Calculated properties

Crystal & Symmetry & Method & Remark & Result \\
\hline
Y2LuAlS6 & R3 & DD-r2SCANH & - & calculated band gap 3.6 eV \\
Sr$_2$RuH$_6$ & Fm-3m & WC & doubtful & orientationally averaged effective hole mass (harmonic average) 5.881 m₀ \\